[PBEsol on rescaled r2SCAN geometries] HfAl3 [I4/mmm, No. 139], free-standing (112) slab, 0.23 nm thick,, D0₂₂ structure, 1 atomic layer, 300 K, current along [1-10] (remark: not checked against measurements; the relaxation wasn't fully converged; functionals differ widely on its moments): ballistic conductance per unit width for a Fermi level shift of -0.2 eV = 1.53 G₀/nm, ballistic conductance per unit width for a Fermi level shift of -0.1 eV = 1.37 G₀/nm, ballistic conductance per unit width for a Fermi level shift of +0.1 eV = 1.34 G₀/nm, ballistic conductance per unit width for a Fermi level shift of +0.2 eV = 1.47 G₀/nm
[DFT (r2SCAN)] Ru [P63/mmc], free-standing 1.17 nm thick (10-10) film, 10 atomic layers, both faces Ru-terminated and cut 0.78 Å above the next layer, with 8.7 F atoms/nm² adsorbed in an ordered layer on the top face, 300 K, current along [0001] (remark: not checked against measurements; magnetic here, unlike the bulk, perhaps spuriously; functionals differ widely on its moments): ballistic conductance per unit width = 13.0 G₀/nm, Sharvin conductance per unit area = 0.857 ×10¹⁵ S/m², (G_bal/A)/(G_bal/A)_bulk = 0.510, conductivity relative to bulk at the same constant relaxation time = 0.281, majority-spin fraction of the ballistic conductance = 50 %, ballistic conductance normalised by that of the bare film for the same transport direction = 0.799
[DFT (r2SCAN)] NbAs [I41md, No. 109], free-standing (100) slab, 1.73 nm thick,, number of atomic layers: 10, T: 300 K, transport axis: [010] (remark: not checked against measurements; magnetic here, unlike the bulk, perhaps spuriously; functionals differ widely on its moments): ballistic conductance per unit width = 3.15 G₀/nm, Sharvin conductance per unit area = 0.141 ×10¹⁵ S/m², (G_bal/A)/(G_bal/A)_bulk = 2.79, conductivity relative to bulk at the same constant relaxation time = 1.15, majority-spin fraction of the ballistic conductance = 47 %